Calculations on HCOOH adsorbate on Rh(111) predosed with 1.3 hfac per square nanometre (1.57 nm² cell, hfac: hexafluoroacetylacetonate) with rev-vdW-DF2 yield a shortest O–Rh bond length between adsorbate and surface of 2.14 Å, a longest oxygen-carbon bond length in the adsorbate of 1.30 Å, a C–H bond length in the adsorbate of 1.10 Å and an O–H bond length in the adsorbate of 1.01 Å.